DFT results

Q: What does HSE06-D3(BJ)//r2SCAN+rVV10 give for the reaction GeCl4(g) + H* → GeCl3* + HCl(g) (exchange with a surface group; the two bonds swap partners) at a surface Si atom on H:Si(110) surface (in-plane supercell area of 1.25 nm²) (remark: its k-points omit Γ, so the gap may be too wide)?
A: The theoretical thin-slab band gap including surface states before the reaction is 2.51 eV, the vacuum-referenced highest occupied level of the unreacted slab is -5.53 eV, the vacuum-aligned lowest empty level of the slab before the surface reaction is -3.02 eV, the theoretical band gap of the thin slab at the transition state (surface states included) is 1.61 eV, the theoretical energy gap of the reacted thin slab including surface states once any gaseous product has left is 2.50 eV and the post-reaction HOMO level of the slab relative to E_vac (any gaseous by-product removed) is -6.25 eV.

Task: estimate the r2SCAN+rVV10 result for the etch step (*O)3SiF + HF(g) → (*O)2SiF2 + *OH (HF breaking the Si-O back bond, with a neighbouring group of the surface as the proton's relay) on amorphous SiO₂ with a free OH density of 1.4 nm⁻² (Si site with initial bond lengths Si-F 1.58 Å and Si-O 1.63, 1.63, 1.65 Å, breaking the 1.63 Å bond, 1.45 nm² cell) (remark: one patch of a glass that a learned potential made; one site of one small amorphous model; other bonds change too; the product has a lower form; the surface is metastable, as it has a lower form).
Answer: theoretical thin-slab energy gap with the products still on the surface, taking surface states into account 5.72 eV